First-principles data

Task: estimate the HSE06 result for monoclinic Ag2F3 (C2/c, no. 15).
Answer: calculated least direct gap 2.35 eV